First-principles data

CaZrO₃ [#161]; PBEsol; static ε_r: 22.5 [experiment: CaZrO3 (Pnma): static permittivity 28 (ceramic, 293 K, at 5 GHz)]
Rb₄GaI₅ (110) surface [#79], 15.9 Å thick film; HSE06; average nearest-neighbor distance ⟨d_NN⟩: 3.451 Å; separation of the film's two opposite outermost atomic planes: 14.43 Å; shortest nearest-neighbor distance: 3.123 Å